First-principles data

## wurtzite ZnO [P63mc], Sn on Zn's site next to interstitial H, net spin 1 μB at charge +2 and 0 μB at charge +1
HISS + one-dimensional multiphonon theory with HSE06 coupling results
remark: one charge is never the lowest (negative U); the pair isn't bound at some charges; from an extrapolated curve; such values missed their lab check badly, and real capture can be far faster
direct NMP electron capture cross section, 300 K, charge state +2: 1.7e-15 cm²

## monoclinic IGZO [P2/m], N at the O position paired with a Zn-site vacancy, with its cations ordered, on the O site with 2 Ga + 2 Zn neighbours at a mean 1.99 Å, net spin 2 μB at charge +1 and 1 μB at charge 0
r2SCAN + one-dimensional multiphonon theory with HSE06 coupling results
remark: one charge is never the lowest (negative U); other routes probably dominate; such values missed their lab check badly, and real capture can be far faster
direct NMP electron capture cross section, 300 K, charge state +1: 1.7e-18 cm²

## β-gallium oxide [C2/m], Ga-site vacancy paired with an interstitial H atom, on the Ga site with 4 O neighbours at a mean 1.84 Å, net spin 1 μB at charge -1 and 0 μB at charge -2, in a metastable form at charge -2
DD-r2SCAN + one-dimensional multiphonon theory with HSE06 coupling results
remark: the host also self-traps holes; from an extrapolated curve; other routes probably dominate; such values missed their lab check badly, and real capture can be far faster
σp (direct multiphonon, 300 K, q = -2): 1.4e-19 cm²

## beta-silicon nitride, C at the Si position paired with C at the Si position, net spin 1 μB at charge +1 and 0 μB at charge 0, in a metastable form at charge 0
r2SCAN + one-dimensional multiphonon theory with HSE06 coupling results
remark: the pair isn't bound at some charges; from an extrapolated curve; such values missed their lab check badly, and real capture can be far faster
σp (direct multiphonon, 300 K, q = 0): 1.1e-14 cm²

## monoclinic ZrO2 [P21/c], Pt on Zr's site, net spin 0 μB at charge 0 and 1 μB at charge -1
DD-r2SCAN + one-dimensional multiphonon theory with HSE06 coupling results
remark: one charge is never the lowest (negative U); the host also self-traps holes; other routes probably dominate; depends on where the coupling is taken; such values missed their lab check badly, and real capture can be far faster
σp (direct multiphonon, 300 K, q = -1): 1.8e-22 cm²

## HZO [Pc], Hf-site vacancy, net spin 1 μB at charge -3 and 0 μB at charge -4
HSE06 + one-dimensional multiphonon theory results
remark: one charge is never the lowest (negative U); the carrier changes its orbital on the way; the host also self-traps holes; from an extrapolated curve; near or past the s-wave limit, so it only shows fast capture; such values missed their lab check badly, and real capture can be far faster
σp (direct multiphonon, 300 K, q = -4): 6.9e-14 cm²
σp (direct multiphonon, 150 K, q = -4): 1.4e-13 cm²
σp (direct multiphonon, 450 K, q = -4): 4.3e-14 cm²
hole trapping coefficient at 300 K via direct multiphonon emission, trap charge state -4 prior to capture: 5.1e-07 cm³/s
local Arrhenius activation energy of the cross-section for capturing a hole at charge -4, near 300 K: -0.03 eV

## rutile germanium dioxide, N at the O position, net spin 1 μB at charge +2 and 0 μB at charge +1, in a metastable form at charge +2
DD-r2SCAN + one-dimensional multiphonon theory with HSE06 coupling results
remark: one charge is never the lowest (negative U); other routes probably dominate; such values missed their lab check badly, and real capture can be far faster
direct NMP electron capture cross section, 300 K, charge state +2: 2.5e-18 cm²

## silicon-I, substitutional Au dopant paired with a substitutional B dopant, net spin 2 μB at charge 0 and 3 μB at charge -1
HSE06 + one-dimensional multiphonon theory results
remark: the spin is unsure; the pair isn't bound at some charges; from an extrapolated curve; other routes probably dominate; such values missed their lab check badly, and real capture can be far faster
σp (direct multiphonon, 300 K, q = -1): 1.2e-20 cm²
σp (direct multiphonon, 150 K, q = -1): 6.5e-23 cm²
σp (direct multiphonon, 450 K, q = -1): 3.7e-19 cm²
hole trapping coefficient at 300 K via direct multiphonon emission, trap charge state -1 prior to capture: 1.9e-13 cm³/s
local Arrhenius activation energy of the cross-section for capturing a hole at charge -1, near 300 K: 0.22 eV

## alpha-alumina [R-3c], C at the Al position, net spin 0 μB at charge +1 and 1 μB at charge 0
r2SCAN + one-dimensional multiphonon theory with HSE06 coupling results
remark: such values missed their lab check badly, and real capture can be far faster
σp (direct multiphonon, 300 K, q = 0): 5.5e-18 cm²

## 4H-silicon carbide, Cl at the C position paired with vanadium at the Si position, on the quasi-cubic site of C and the quasi-cubic site of Si, net spin 3 μB at charge +1 and 2 μB at charge 0
HSE06 + one-dimensional multiphonon theory results
remark: the spin is unsure; depends on the cell's size; near or past the s-wave limit, so it only shows fast capture; such values missed their lab check badly, and real capture can be far faster
direct NMP electron capture cross section, 300 K, charge state +1: 1.8e-13 cm²
direct NMP electron capture cross section, 150 K, charge state +1: 3.3e-13 cm²
direct NMP electron capture cross section, 450 K, charge state +1: 1.3e-13 cm²
Cn (300 K, direct multiphonon capture, defect charge q = +1 before capture): 3.5e-06 cm³/s
activation energy of the electron capture cross-section near 300 K, charge state +1: -0.02 eV

## bixbyite indium oxide, Sn at the In position paired with an In-site vacancy, on the In site with 6 O neighbours at a mean 2.18 Å and the In site with 6 O neighbours at a mean 2.19 Å, net spin 1 μB at charge -1 and 0 μB at charge -2, in a metastable form at charge -2
r2SCAN + one-dimensional multiphonon theory with HSE06 coupling results
remark: one charge is never the lowest (negative U); the host also self-traps holes; from an extrapolated curve; other routes probably dominate; such values missed their lab check badly, and real capture can be far faster
σp (direct multiphonon, 300 K, q = -2): 6.9e-15 cm²

## α-quartz SiO2 [P3221], C on O's site next to F on O's site, net spin 1 μB at charge 0 and 0 μB at charge -1
r2SCAN + one-dimensional multiphonon theory with HSE06 coupling results
remark: other routes probably dominate; such values missed their lab check badly, and real capture can be far faster
σp (direct multiphonon, 300 K, q = -1): 3e-23 cm²